Crystal & Space group & System & Method & Remark & DOS within ~0.2 eV of E$_F$ [states/eV per atom] \\
\hline
Zr$_2$TiAg & P4/mmm & on the lattice of Zr2TiCu & HSE & - & 0.601 \\
ZrMo$_2$Si$_6$ & C222 & - & GGA-PBEsol & doubtful: the average over energy may be far from the value at the Fermi level itself, and can even change the other way & 0.293 \\
MoNb$_4$CN$_4$ & P3m1 & - & HSE & - & 0.191 \\
ordered Sn$_{0.375}$Si$_{0.125}$Ge$_{0.5}$ & Pmm2 & at 6 GPa & r²SCAN & - & 0.027 \\